Calculated properties

transition-state theory on r2SCAN+rVV10 (no better than guessing on published processes) run on bare Cu(111) versus methylated amorphous SiO2 (a model of SiOCH), with 2.8 Si-CH3 and 1.4 OH per nm², initial uptake of tricarbonyl(2,3-dimethylbutadiene)ruthenium after the inhibitor acetic acid (100 Pa; a layer with a one-molecule gap in each cell wherever it stays, which leaves SiOCH with none), precursor at 10 Pa (remark: this method missed its lab check on sticking probabilities; first steps on ideal surfaces, not a film's selectivity; one patch of a glass that a learned potential made; the limits are for a further step that takes 1 s or no time; the slab may have a lower form; this approach missed its lab check on selectivity; uptake on Cu(111) is rough; uptake on SiOCH may be too low) finished: minimum log10 ratio of the uptake rate on Cu(111) to that on SiOCH at 250 °C = -10.8, minimum log10 ratio of the uptake rate on Cu(111) to that on SiOCH at 350 °C = -9.2, upper end of the range of log10(rate on Cu(111) / rate on SiOCH) for uptake at 250 °C = -9.1, upper end of the range of log10(rate on Cu(111) / rate on SiOCH) for uptake at 350 °C = -6.5